DFT results

GW (G₀W₀@PBE) gives the zinc oxide ZnO a calculated band gap of 1.94 eV. When it is measured, the band gap is 3.37 eV (wurtzite, bulk).

PBE+U predicts that the vanadium manganese cobalt arsenide V2MnCoAs2 (space group R3m, rhombohedral) (-4.5% biaxial strain in the (11-20) plane, other dimensions held) has a calculated band gap of 0.61 eV.